Computed values

- gas-phase dissociative electron attachment e⁻ + Mn(EtCp)2 → Mn(EtCp)⁻ + EtCp: ωB97M-V//ωB97X-D3(BJ) (remark: not checked against measurements; a ground state's spin is unsure) thermochemical threshold energy at 0 K 2.35 eV
- the gas-phase ion-pair formation e⁻ + TiCl(OMe) → Ti(OMe)⁺ + Cl⁻ + e⁻: B2GP-PLYP-D3(BJ)//ωB97X-D3(BJ) (remark: not checked against measurements) thermochemical threshold energy at 0 K 7.85 eV